Calculated properties

one-shot HSE06 on r2SCAN+rVV10 orbitals and geometries run on unsupported (010) nanosheet of 10 cation layers taken from the θ polymorph of Al2O3 (C2/m), 3 adsorbed H2O per face per 64 Å² surface unit cell, indices based on a 11.8 × 2.9 × 5.6 Å unit cell (remark: not checked against measurements; sensitive to the arrangement of H; the k-mesh can miss a band edge) finished: electron affinity (from the bulk band edge, mean of both faces) = 1.67 eV
one-shot HSE06 on r2SCAN+rVV10 orbitals and geometries run on a free-standing (111) film of 5 cation layers cut from polar orthorhombic (Pca21) Hf0.5Zr0.5O2, polar axis c, Hf and Zr in alternate planes, with 4 × (O replaced by NH) on each face per 45 Å² cell (remark: not checked against measurements; sensitive to the arrangement of H; the k-mesh can miss a band edge) finished: electron affinity (polarization's negative face) = 2.16 eV